Task: estimate the r2SCAN shifted to the HSE06 gap result for Sm2Tc2O7 (Fd-3m).
Answer: E_onset (direct absorption, α = 10/μm) 3.29 eV, direct-transition absorption coefficient α(589 nm) 0.00 per μm and maximum theoretical PV efficiency for a 0.5-micrometer-thick absorber (direct absorption only) 3.8 %